{"formula": "YB12", "sg": "Fm-3m", "case": "dilute substitutional O on the B site", "xc": "r2SCAN", "E_sol at the solubility limit [eV]": 5.78, "volume difference relative to the pure host [Å³ per solute atom]": 1.0, "E_bind of the solute with its most strongly bound neighboring vacancy [eV]": 2.46}
{"formula": "Ni2GeSi", "sg": "P21/m", "case": "dilute Hf solute", "xc": "r2SCAN", "remark": "it replaces Si", "E_sol at the solubility limit [eV]": 2.00, "volume difference relative to the pure host [Å³ per solute atom]": 8.5}